Computed values

At the HSE06 level, an indium-on-calcium antisite (InCa) in CaF8In2 (space group #12) (remark: further charges may be stable) shows a trap level Et − Ev (−/+) of 6.12 eV and a trap depth Ec − Et (−/+) of 0.78 eV. According to r2SCAN with HSE06 band edges, a fluorine dopant on an oxygen site (FO) in HT-clinoenstatite MgO3Si (8f lattice site located at 0.12, 0.25, 0.16) has a trap level Et − Ev (−/+) of 5.55 eV and a trap depth Ec − Et (−/+) of 1.03 eV. According to DD-RSH-CAM, a tellurium-site vacancy (VTe) in Nb3Sb2Te5 (space group #217) (Wyckoff site 8c, atomic coordinates 0.34, 0.34, 0.34) has a trap level Et − Ev (+/2+) of 0.09 eV, a trap depth Ec − Et (+/2+) of 1.01 eV, a trap level Et − Ev (0/+) of 0.45 eV, a trap depth Ec − Et (0/+) of 0.64 eV, a trap level Et − Ev (−/0) of 0.82 eV and a trap depth Ec − Et (−/0) of 0.28 eV. At the HSE06 level, interstitial cadmium (Cd_i) in ordered Mg0.4Cd0.6Se (space group #119) (remark: further charges may be stable) shows a trap level Et − Ev (+/2+) of 2.12 eV, a trap depth Ec − Et (+/2+) of 0.13 eV, a trap level Et − Ev (0/+) of 2.22 eV and a trap depth Ec − Et (0/+) of 0.03 eV. At the DD-RSH-CAM level, a zinc-on-beryllium antisite (ZnBe) in BeO3Zn2 (space group #44) (remark: further charges may be stable) shows a trap level Et − Ev (0/2+) of 0.21 eV and a trap depth Ec − Et (0/2+) of 4.95 eV. At the PBE0 level, interstitial oxygen (O_i) in ordered Hf0.5Zr0.5O2 (space group #7) (ordered alloy phase) (remark: the host may rearrange around O_i(+2)) shows a trap level Et − Ev (0/2+) of 1.33 eV. According to HSE06, the selenium–fluorine complex (Se_Si–F_i) in Si has a trap level Et − Ev (0/+) of 1.08 eV and a trap depth Ec − Et (0/+) of 0.06 eV. At the HSE06 level, a sulfur dopant on an oxygen site (SO) in aragonite-type BaCO3 (Wyckoff site 4c, atomic coordinates 0.09, 0.25, 0.6) shows a trap level Et − Ev (0/+) of 0.64 eV and a trap depth Ec − Et (0/+) of 5.63 eV. According to r2SCAN with HSE06 band edges, an oxygen-site vacancy (VO) in B15BaK7O30Y2 (space group #155) (18f lattice site located at 0.01, 0.82, 0.08) (remark: further charges may be stable) has a trap level Et − Ev (0/2+) of 2.98 eV and a trap depth Ec − Et (0/2+) of 3.20 eV. At the r2SCAN+rVV10 with HSE06 band edges level, O on Sb's site in Ga4Sb3As (space group P-43m) shows a trap level Et − Ev (−/+) of 0.29 eV and a trap depth Ec − Et (−/+) of 0.18 eV. According to PBE0, Ga on Si's site next to N on O's site in alpha-quartz SiO2 (space group P3221) has a trap level Et − Ev (0/+) of 2.25 eV, a trap level Et − Ev (−/0) of 3.34 eV and a trap level Et − Ev (2−/−) of 5.84 eV. At the HSE06 level, N on O's site in δ′-SrSiO3 (space group P21/c) (site 4e at 0.32 0.06 0.54) shows a trap level Et − Ev (2+/3+) of 0.95 eV, a trap depth Ec − Et (2+/3+) of 5.56 eV, a trap level Et − Ev (−/0) of 2.15 eV and a trap depth Ec − Et (−/0) of 4.36 eV. According to DD-RSH-CAM, a sulfur-site vacancy (VS) in KLaS4Si (space group #11) (Wyck. 4f, x/a = 0.5, y/b = 0.0, z/c = 0.23) (remark: further charges may be stable; The perfect crystal gains by a distortion that a defect or a carrier set off in another calculation, so it is probably unstable at 0 K, and these numbers are for the undistorted form) has a trap level Et − Ev (0/2+) of 2.31 eV and a trap depth Ec − Et (0/2+) of 2.01 eV. At the HSE06 level, the lithium–nitrogen complex (LiGa–NO) in beta-Ga2O3 (space group #12) shows a trap level Et − Ev (2+/3+) of 1.85 eV, a trap depth Ec − Et (2+/3+) of 2.33 eV, a trap level Et − Ev (+/2+) of 2.02 eV, a trap depth Ec − Et (+/2+) of 2.16 eV, a trap level Et − Ev (0/+) of 2.28 eV and a trap depth Ec − Et (0/+) of 1.91 eV. At the HSE06 level, a tellurium-on-arsenic antisite (TeAs) in AsCuGa2Te2 (space group #119) shows a trap level Et − Ev (0/+) of 0.94 eV and a trap depth Ec − Et (0/+) of 0.00 eV. According to r2SCAN+rVV10 with HSE06 band edges, a vanadium-site vacancy (v_V) in O5V2 (space group #12) (remark: further charges may be stable) has a trap level Et − Ev (−/+) of 1.13 eV, a trap depth Ec − Et (−/+) of 2.01 eV, a trap level Et − Ev (2−/−) of 2.52 eV, a trap depth Ec − Et (2−/−) of 0.62 eV, a trap level Et − Ev (5−/2−) of 3.10 eV and a trap depth Ec − Et (5−/2−) of 0.03 eV. At the r2SCAN with HSE06 band edges level, the hydrogen interstitial (H_i) in ErKO2 (space group #166) (remark: 4f levels left out) shows a trap level Et − Ev (−/+) of 3.65 eV and a trap depth Ec − Et (−/+) of 1.99 eV. At the HSE06 level, interstitial indium (In_i) in thortveitite-type In2O7Si2 shows a trap level Et − Ev (+/3+) of 3.04 eV and a trap depth Ec − Et (+/3+) of 1.67 eV. According to r2SCAN+rVV10 with HSE06 band edges, Sb on Sn's site in Ag2CdSnSeS3 (space group Cm) has a trap level Et − Ev (0/+) of 0.81 eV and a trap depth Ec − Et (0/+) of 0.32 eV. According to r2SCAN with HSE06 band edges, interstitial zinc (Zn_i) in ordered Mg0.8Zn0.2O (space group #12) (remark: further charges may be stable) has a trap level Et − Ev (+/2+) of 3.84 eV, a trap depth Ec − Et (+/2+) of 1.56 eV, a trap level Et − Ev (0/+) of 4.33 eV and a trap depth Ec − Et (0/+) of 1.07 eV. According to r2SCAN with HSE06 band edges, an arsenic-site vacancy (VAs) in cristobalite-type AsBO4 (space group #82) (remark: further charges may be stable) has a trap level Et − Ev (2+/3+) of 1.82 eV, a trap depth Ec − Et (2+/3+) of 5.04 eV, a trap level Et − Ev (+/2+) of 1.95 eV, a trap depth Ec − Et (+/2+) of 4.91 eV, a trap level Et − Ev (−/+) of 3.49 eV and a trap depth Ec − Et (−/+) of 3.37 eV. According to DD-RSH-CAM, the hydrogen interstitial (H_i) in KTP-type GeKO5P has a trap level Et − Ev (−/+) of 6.23 eV and a trap depth Ec − Et (−/+) of 2.02 eV. At the r2SCAN+rVV10 with HSE06 band edges level, a cadmium-site vacancy (VCd) in ordered Cd0.5Zn0.5Se (space group #160) (remark: further charges may be stable) shows a trap level Et − Ev (2−/−) of 0.91 eV and a trap depth Ec − Et (2−/−) of 0.81 eV. According to r2SCAN with HSE06 band edges, a lithium dopant on a cadmium site (LiCd) in CdCu2S3SeSi (space group #8) has a trap level Et − Ev (−/0) of 0.12 eV and a trap depth Ec − Et (−/0) of 1.97 eV.